DFT results

At the r2SCAN+rVV10 level, KLuMgTe₃ [Cmcm] shows an electrons per atom (filled shells, K 3p) of 6.0, a band centre from the valence band top (filled shells, K 3p) of -13.88 eV, an electrons per atom (filled shells, Lu 5d) of 1.9, an electrons per atom (filled shells, Lu 4f) of 14, a band centre from the valence band top (filled shells, Lu 4f) of -4.95 eV and an electrons per atom (filled shells, Te 5s) of 1.8.
According to r2SCAN+rVV10, Tl2Ca3Br8 [C2/m] has a mean Bader charge (Tl) of 0.72 e, a mean Bader charge (Ca) of 1.56 e and a mean Bader charge (Br) of -0.77 e.
At the r2SCAN meta-GGA level, VIrSn [F-43m] shows a distance to the next valence band of 0.00 eV.
At the r2SCAN meta-GGA level, Ti₁₀AuSn₆ [P-31m] shows a magnetisation of 0.19 T and a spin polarisation at Fermi level of -9 %.